First-principles data

| Compound | System | Method | Remark | log10 γ (reaction probability per gas-phase collision with the surface, no blocking by the layer, 300 °C) |
|---|---|---|---|---|
| the reaction CH3OH* → CH2OH* + H* on Rh(211) precovered with 1.7 (EtCp) per nm² | 1.78 nm² cell | harmonic transition-state theory on r²SCAN+rVV10//rev-vdW-DF2 | the same calculation in rev-vdW-DF2 missed its lab check on clean surfaces' barriers; any barrier to entering the layer is left out; the slab's lower magnetic state isn't used | -0.2 |
| reaction Ru(C6H6)(tmm)* → Ru(CH2C(CH)CH2)(C6H6)* + H* on Ru(0001) precovered with 10.1 H per nm² | 1.59 nm² cell, tmm: trimethylenemethane | harmonic transition-state theory on RPBE//rev-vdW-DF2 | the search may have missed a lower arrangement of the layer; any barrier to entering the layer is left out; may be too fast, as any rise to the separated fragments isn't counted | -10.4 |
| the reaction HCOOH* → HCO* + OH* on Mo(321) precovered with 2.4 (Cp) per nm² | 1.67 nm² cell | harmonic transition-state theory on optB88-vdW//rev-vdW-DF2 | the same calculation in rev-vdW-DF2 missed its lab check on clean surfaces' barriers; the layer has a lower arrangement that the search missed; any barrier to entering the layer is left out | 0.0 |
| decomposition SiH3N(CH3)2* → N(CH3)2* + SiH3* at 0.6 iPr-dad nm⁻² precoverage on Co/Si-terminated CoSi(100) | 1.56 nm² cell, iPr-dad: 1,4-diisopropyl-1,4-diazabutadiene | harmonic transition-state theory on optB88-vdW//rev-vdW-DF2 | the same calculation in rev-vdW-DF2 missed its lab check on clean surfaces' barriers; only an estimate, as no saddle converged; may be too fast, as any rise to the separated fragments isn't counted | 0.0 |
| reaction Ir(CH2CHCHCH2)(Cp)* → Ir(cyclo[CCHCHCHCH])(CH2CHCHCH2)* + H* on Ir(111) precovered with 5.6 CO per nm² | cell cross-section 1.61 nm^2 | harmonic transition-state theory on rev-vdW-DF2 | this method missed its lab check on clean surfaces' barriers; the barrier may be too low, as DFT didn't follow the whole path; any barrier to entering the layer is left out; may be too fast, as any rise to the separated fragments isn't counted | 0.0 |